Within DFT (r2SCAN), IrRu2Ti3 in P4/mmm (remark: metallic, and in good metals electrons carry most of the heat) is found to have an electronic thermal conductivity by Wiedemann Franz at 300 K (PBEsol) of 20 W/(m K), a bulk over shear modulus of 2.55, a longitudinal sound speed of 5.90 km/s, a transverse sound speed of 2.99 km/s, a mean sound speed of 3.35 km/s, a Debye temperature of 409 K and a minimum lattice thermal conductivity of 1.1 W/(m K).
PtRuP in F-43m was studied in DFT (r2SCAN) (remark: metallic, and in good metals electrons carry most of the heat), where its electronic thermal conductivity by Wiedemann Franz at 300 K equals 150 W/(m K), its bulk over shear modulus equals 2.62, its longitudinal sound speed equals 5.54 km/s, its transverse sound speed equals 2.78 km/s, its mean sound speed equals 3.12 km/s, its Debye temperature equals 382 K and its minimum lattice thermal conductivity equals 1.0 W/(m K).
Experimentally, AlTi2N (211 MAX phase, P63/mmc) has a longitudinal speed of sound of 8700 m/s, a transverse speed of sound of 5328 m/s, or 5.328 km/s and a Debye temperature of 600 K (diffraction). Within DFT (r2SCAN), AlTi2N in R3m (remark: metallic, and in good metals electrons carry most of the heat) is found to have an electronic thermal conductivity by Wiedemann Franz at 300 K of 40 W/(m K), a bulk over shear modulus of 1.29, a longitudinal sound speed of 8.82 km/s, a transverse sound speed of 5.44 km/s, a mean sound speed of 6.00 km/s, a Debye temperature of 758 K and a minimum lattice thermal conductivity of 2.0 W/(m K).
Pd3Al in P4/mbm was studied in DFT (r2SCAN) (remark: metallic, and in good metals electrons carry most of the heat), where its electronic thermal conductivity by Wiedemann Franz at 300 K (PBEsol) equals 60 W/(m K), its bulk over shear modulus equals 2.78, its longitudinal sound speed equals 5.11 km/s, its transverse sound speed equals 2.52 km/s, its mean sound speed equals 2.83 km/s, its Debye temperature equals 345 K and its minimum lattice thermal conductivity equals 0.95 W/(m K).
ZnAgCaSi2 in I-4m2 was studied in DFT (r2SCAN) (remark: metallic, and in good metals electrons carry most of the heat), where its electronic thermal conductivity by Wiedemann Franz at 300 K equals 74 W/(m K), its bulk over shear modulus equals 1.62, its longitudinal sound speed equals 5.54 km/s, its transverse sound speed equals 3.22 km/s, its mean sound speed equals 3.58 km/s, its Debye temperature equals 403 K and its minimum lattice thermal conductivity equals 0.96 W/(m K).
Within DFT (r2SCAN), HgY in Pm-3m (remark: metallic, and in good metals electrons carry most of the heat) is found to have an electronic thermal conductivity by Wiedemann Franz at 300 K of 23 W/(m K), a bulk over shear modulus of 2.38, a longitudinal sound speed of 3.48 km/s, a transverse sound speed of 1.81 km/s, a mean sound speed of 2.02 km/s, a Debye temperature of 205 K and a minimum lattice thermal conductivity of 0.46 W/(m K).
tungsten mononitride in Cm was studied in DFT (r2SCAN) (remark: metallic, and in good metals electrons carry most of the heat), where its electronic thermal conductivity by Wiedemann Franz at 300 K equals 28 W/(m K), its bulk over shear modulus equals 1.80, its longitudinal sound speed equals 6.45 km/s, its transverse sound speed equals 3.64 km/s, its mean sound speed equals 4.05 km/s, its Debye temperature equals 544 K and its minimum lattice thermal conductivity equals 1.6 W/(m K).
Within DFT (r2SCAN), Ta2SiC in P63/mmc (remark: metallic, and in good metals electrons carry most of the heat) is found to have an electronic thermal conductivity by Wiedemann Franz at 300 K of 39 W/(m K), a bulk over shear modulus of 1.96, a longitudinal sound speed of 5.72 km/s, a transverse sound speed of 3.15 km/s, a mean sound speed of 3.51 km/s, a Debye temperature of 437 K and a minimum lattice thermal conductivity of 1.2 W/(m K).
Cu3GeSe4 in I-42m was studied in DFT (r2SCAN) (remark: metallic, and in good metals electrons carry most of the heat), where its electronic thermal conductivity by Wiedemann Franz at 300 K equals 25 W/(m K), its bulk over shear modulus equals 2.74, its longitudinal sound speed equals 4.33 km/s, its transverse sound speed equals 2.15 km/s, its mean sound speed equals 2.41 km/s, its Debye temperature equals 260 K and its minimum lattice thermal conductivity equals 0.63 W/(m K).
Experimentally, CrB2 (P6/mmm) has a Debye temperature of 726 K. Within DFT (r2SCAN), CrB2 in R-3m (remark: metallic, and in good metals electrons carry most of the heat) is found to have an electronic thermal conductivity by Wiedemann Franz at 300 K (PBEsol) of 66 W/(m K), a bulk over shear modulus of 1.11, a longitudinal sound speed of 10.8 km/s, a transverse sound speed of 6.91 km/s, a mean sound speed of 7.59 km/s, a Debye temperature of 1142 K and a minimum lattice thermal conductivity of 3.5 W/(m K).
Pd3B in Pnma was studied in DFT (r2SCAN) (remark: metallic, and in good metals electrons carry most of the heat), where its electronic thermal conductivity by Wiedemann Franz at 300 K equals 50 W/(m K), its bulk over shear modulus equals 3.46, its longitudinal sound speed equals 4.96 km/s, its transverse sound speed equals 2.26 km/s, its mean sound speed equals 2.55 km/s, its Debye temperature equals 326 K and its minimum lattice thermal conductivity equals 0.97 W/(m K).
Within DFT (r2SCAN), CuNiCaP2 in I-4m2 (remark: metallic, and in good metals electrons carry most of the heat) is found to have an electronic thermal conductivity by Wiedemann Franz at 300 K of 54 W/(m K), a bulk over shear modulus of 1.57, a longitudinal sound speed of 6.50 km/s, a transverse sound speed of 3.81 km/s, a mean sound speed of 4.23 km/s, a Debye temperature of 515 K and a minimum lattice thermal conductivity of 1.3 W/(m K).